tetragonal tin monoxide, nearest-neighbor Na$_{Sn}$–H$_{i}$ pair, q = 0
functional: DFT-r2SCAN
remark: such values missed their lab check, which had only other elements
initial-state Sn 3d core-level binding energy shift relative to the pristine crystal for an atom 4.3 Å from the defect center: -0.14 eV
initial-state Sn 3d core-level binding-energy shift relative to the perfect crystal (single atom 4.6 Å from the defect center, lower value of the 2 inequivalent sites at that distance): -0.20 eV
initial-state ΔE$_B$(Sn 3d) w.r.t. perfect crystal (one atom at r = 4.6 Å from defect center, higher-valued of 2 site types at this r): -0.05 eV